First-principles data

amorphous InGaZnO4, Zn atom (bonded to 5 O; 3.88 Å from the defect) at interstitial H (charge -1; as H on metal; nearest metals Zn at 1.6 Å, Zn at 1.8 Å, In at 2.7 Å, In at 2.7 Å and Zn at 3.2 Å) / LAK on r2SCAN geometries (remark: such values missed their lab check; a learned potential made the glass; usually not the lowest form at this charge; includes a lasting rearrangement of the glass) / ⁶⁷Zn NQCC (C_Q): 22.1 MHz